{"compound": "strontium molybdenum fluoride (SrMoF₆)", "space_group": "C2", "method": "MACE-MPA-0 (machine-learned potential)", "volume [Å^3/atom]": 18.2}